Simulation summary

According to r2SCAN, La2GaSi5 (Amm2) has a formation enthalpy of -0.4 eV per atom.

According to PBEsol, Rb2CuAuCl6 (I4/mmm) has a formation enthalpy of -1.1 eV per atom.

According to rev-vdW-DF2, a 2D form of ZrPtSe4 (C2/m) (1-layer-thick film) (remark: doubtful: it includes the strain energy of another functional's geometry) has a formation enthalpy of -0.8 eV per atom.

According to rVV10, a sheet of BaSbSe2F (P21/c) (1 layer) has a formation enthalpy of -1.7 eV per atom.

According to SCAN, Si8Ge3C3Sn2 (Pm) (remark: doubtful: it includes the strain energy of another functional's geometry) has a formation enthalpy of 0.4 eV per atom.

At the LDA level, Au5In (P2/m) (remark: doubtful: it includes the strain energy of another functional's geometry) shows a formation enthalpy of -0.1 eV per atom.

According to LDA, YCuSTe (P21/c) (remark: doubtful: it includes the strain energy of another functional's geometry) has a formation enthalpy of -1.3 eV per atom.

According to HSE06, VMoB2 (Pmc21) has a formation enthalpy of -0.8 eV per atom.

At the r2SCAN level, LaCN2F (P21/m) shows a formation enthalpy of -2.0 eV per atom.

As measured, AlAsO4 (P3121) has a formation enthalpy of -1431.1 kJ/mol (298.15 K). According to r2SCAN, aluminium arsenate (P21) has a formation enthalpy of -2.2 eV per atom.

At the r²SCAN+rVV10 level, Y2ScIn3Se6 (C2/m) (remark: doubtful: it includes the strain energy of another functional's geometry) shows a formation enthalpy of -1.5 eV per atom.

According to PBEsol, LaCo2Ga5 (Immm) has a formation enthalpy of -0.5 eV per atom.